First-principles data

| crystal | system | method | remark | core-level Rh 3d5/2 binding energy (from the Fermi level, calibrated to one measured line) [eV] | core-level Rh 3d5/2 binding-energy shift (relative to the substrate's own line) [eV] | initial-state part of the Rh 3d5/2 shift (relative to the substrate's own line) [eV] | final-state (screening) part of the Rh 3d5/2 shift (relative to the substrate's own line) [eV] |
|---|---|---|---|---|---|---|---|
| clean Rh(111) surface | surface Rh atom (bonded to 9 Rh, and to C of the adsorbate; 0.2 Å above the adsorbate-free surface's top heavy atom; one of 2 alike) beside intact adsorbed CoCp(CO)2, adsorbate coverage of 1.01 per nm² | r²SCAN ΔSCF on r²SCAN+rVV10 geometries | its lab check passed, but had no case like this; at best metastable, as a reacted form is lower | 307.34 | 0.12 | -0.15 | 0.27 |